{"compound": "AuCuTe2", "space_group": "P3m1", "method": "r²SCAN", "mean atomic volume [Å^3/atom]": 27.1}
{"compound": "TiIrAuCu", "space_group": "Pmmm", "method": "PET-OMAD-S (machine-learned potential)", "mean atomic volume [Å^3/atom]": 14.2}